Simulation summary

| Formula | Symmetry | System | Functional | Result |
|---|---|---|---|---|
| cubic CsCdCl3 | - | biaxial ε∥ = +3%, (001) plane | PBEsol | total energy per atom referenced to zero strain 9.464 meV atom⁻¹; mean in-plane stress σ∥ (positive = tensile) 1.806 GPa |
| CdSnZn2Te4 | I-4 | -0.75% uniaxial strain along [001] | PBEsol | total energy per atom referenced to zero strain 0.092 meV atom⁻¹; applied uniaxial stress (σ > 0 for tension) -0.118 GPa |
| Y-Co-Ga compound Y3Co2Ga | P4/mmm | -2.25% (001) biaxial strain, out-of-plane dimension fixed | SevenNet-l3i5 (machine-learned potential) | total energy per atom referenced to zero strain 12.86 meV atom⁻¹; mean in-plane stress σ∥ (positive = tensile) -4.774 GPa |
| NaGaAs | C2/m | +1.12% shear strain between [001] and [010] | PET-MAD-S 1.6 (machine-learned potential) | total energy per atom referenced to zero strain 0.124 meV atom⁻¹; shear component of the stress tensor 0.149 GPa |
| cesium calcium phosphide (CsCaP) | P4/nmm | biaxial ε∥ = +1%, (001) plane | PET-OMat-S (machine-learned potential) | total energy per atom referenced to zero strain 0.945 meV atom⁻¹; mean in-plane stress σ∥ (positive = tensile) 0.409 GPa |
| ZnPbSn2P3Sb | P1 | +1% (100) biaxial strain, out-of-plane dimension fixed | GAM | total energy per atom referenced to zero strain 1.406 meV atom⁻¹; mean in-plane stress σ∥ (positive = tensile) 0.835 GPa |
| hexagonal InGaO3 | P63/mmc | -0.75% uniaxial strain along [11-20] | r2SCAN+D4 | total energy per atom referenced to zero strain 0.395 meV atom⁻¹; applied uniaxial stress (σ > 0 for tension) -1.480 GPa |
| zircon LuVO4 | - | biaxial ε∥ = +1.6%, (001) plane | SevenNet-0+D3(BJ) (machine-learned potential) | total energy per atom referenced to zero strain 4.954 meV atom⁻¹; mean in-plane stress σ∥ (positive = tensile) 3.756 GPa |
| Zn2SiO4-III | Pnma | biaxial ε∥ = +0.5%, (010) plane | PET-OMat-S (machine-learned potential) | total energy per atom referenced to zero strain 0.248 meV atom⁻¹; mean in-plane stress σ∥ (positive = tensile) 0.632 GPa |
| In4Ga2As3Sb3 | P3m1 | ε_[1-100] = +1%, uniaxial | r2SCAN | total energy per atom referenced to zero strain 0.653 meV atom⁻¹; applied uniaxial stress (σ > 0 for tension) 0.695 GPa |
| Ge2SiN4 | Imma | -2.25% (001) biaxial strain, out-of-plane dimension fixed | PET-OMAD-S (machine-learned potential) | total energy per atom referenced to zero strain 18.83 meV atom⁻¹; mean in-plane stress σ∥ (positive = tensile) -14.96 GPa |
| delafossite ScCuO2 | R-3m | +1.5% biaxial strain in the (11-20) plane | MACE-MPA-0 (machine-learned potential) | total energy per atom referenced to zero strain 5.260 meV atom⁻¹; mean in-plane stress σ∥ (positive = tensile) 4.218 GPa |
| rutile-type RuO2 | - | ε_[100] = +1%, uniaxial | CHGNet 0.3.0 (machine-learned potential) | total energy per atom referenced to zero strain 0.100 meV atom⁻¹; applied uniaxial stress (σ > 0 for tension) 0.392 GPa |
| magnesium yttrium nitride (MgY3N) | Pm-3m | biaxial ε∥ = -3%, (001) plane | PBEsol | total energy per atom referenced to zero strain 21.95 meV atom⁻¹; mean in-plane stress σ∥ (positive = tensile) -5.557 GPa |
| CdCN2 | R-3m | +1% biaxial strain in the (0001) plane, other dimensions held | rev-vdW-DF2 | total energy per atom referenced to zero strain 1.390 meV atom⁻¹; mean in-plane stress σ∥ (positive = tensile) 1.613 GPa |
| delafossite AgAlO2 | R-3m | biaxial ε∥ = -0.75%, (10-10) plane | PET-MAD-S 1.6 (machine-learned potential) | total energy per atom referenced to zero strain 1.579 meV atom⁻¹; mean in-plane stress σ∥ (positive = tensile) -3.148 GPa |
| sodium lithium actinium phosphide (NaLi2AcP2) | P-3m1 | biaxial ε∥ = -4.5%, (0001) plane | r2SCAN | total energy per atom referenced to zero strain 35.09 meV atom⁻¹; mean in-plane stress σ∥ (positive = tensile) -6.536 GPa |
| ordered Cd0.5Zn0.5Se0.5Te0.5 | R3m | biaxial ε∥ = -0.8%, (10-10) plane | PET-OMAD-S (machine-learned potential) | total energy per atom referenced to zero strain 0.935 meV atom⁻¹; mean in-plane stress σ∥ (positive = tensile) -0.653 GPa |
| CdZn3Se3Te | P3m1 | +1.5% uniaxial strain along [11-20] | PBEsol | total energy per atom referenced to zero strain 0.875 meV atom⁻¹; applied uniaxial stress (σ > 0 for tension) 0.802 GPa |
| 2H-WSe2 | - | strained +1.8% in shear between [11-20] and [0001] | LDA | total energy per atom referenced to zero strain 0.418 meV atom⁻¹; shear component of the stress tensor 0.378 GPa |
| Al2NP | P3m1 | biaxial ε∥ = +1%, (0001) plane | BLYP | total energy per atom referenced to zero strain 1.988 meV atom⁻¹; mean in-plane stress σ∥ (positive = tensile) 1.960 GPa |
| 33R-SiC | R3m | +1.5% biaxial strain in the (0001) plane | PET-OMat-S (machine-learned potential) | total energy per atom referenced to zero strain 8.059 meV atom⁻¹; mean in-plane stress σ∥ (positive = tensile) 7.972 GPa |
| aluminum antimonide (AlSb) | - | -3.6% (001) biaxial strain, out-of-plane dimension fixed | r2SCAN | total energy per atom referenced to zero strain 32.88 meV atom⁻¹; mean in-plane stress σ∥ (positive = tensile) -5.352 GPa |
| calcium oxide (CaO2) | Cmcm | biaxial ε∥ = -1.5%, (001) plane | PBEsol | total energy per atom referenced to zero strain 3.879 meV atom⁻¹; mean in-plane stress σ∥ (positive = tensile) -2.689 GPa |